Simulation summary

Within HSE06+D3(BJ), the neutral Br vacancy (site 1 of 3) in monoclinic NbTeBr3 (P2/c) (40-atom cell) is found to have a calculated widest gap near the Fermi level of 1.150 eV, a calculated gap between filled and empty levels of 1.150 eV, a net spin moment of the cell of 1 μB and a largest spin moment on one atom of 0.824 μB.
Within rev-vdW-DF2, a sheet of WMo2Se3Te3 (Cm) (2 layers) (remark: doubtful) is found to have a hole mass (harmonic mean over directions) of 0.634 m_e.
A neutral N vacancy in a sheet of PdN2O6 (36-atom cell, from the pure elements) was studied in DFT-HSE06, where its formation energy equals 2.1 eV.
A Pd-for-Ta substitution (site 1 of 2) in hexagonal SrTa4O11 (P6322) (1 in 8) was studied in r2SCAN+D3(BJ) (remark: doubtful: it includes the strain energy of another functional's geometry), where its substitution energy equals 11.7 eV.